Simulation summary

SOGGA predicts that Al2Co3Ge2 (Immm) ((100) plane strained biaxially by +1%, remaining dimensions unchanged) has an average DOS within approximately ±0.2 eV of the Fermi level of 0.480 states/eV per atom.
PET-OMAD-S (machine-learned potential) predicts that InBPAs (Pmm2) has a bulk modulus of 89 GPa.
HSEsol+SOC predicts that ordered Sn0.5Si1.5GeN4 (Pm) has a calculated electronic band gap of 4.21 eV.
r2SCAN+D3(BJ)-ATM gives AuPt2Hf (I4/mmm) (biaxially strained by +1% in the (001) plane) an average DOS within approximately ±0.2 eV of the Fermi level of 0.271 states/eV per atom, an average Fermi velocity of 7.222 10⁵ m/s, an elastic strain energy of 2.837 meV atom⁻¹ and an average in-plane stress (tensile positive) of 2.792 GPa.